DFT results

Au₃Rb₂Tl (Pmma) by HSE06 with spin–orbit coupling -> thermopower S (undoped, T = 600 K) -8 uV/K
Co₄Ga₈La (I4/mmm) by DFT-r2SCAN -> magnetic ordering (Curie) temperature 337 K, molecular-field ordering temperature 655 K, magnon energy bandwidth 688 meV, spin-wave stiffness constant D 510 meV Å², micromagnetic exchange constant 5.9 pJ/m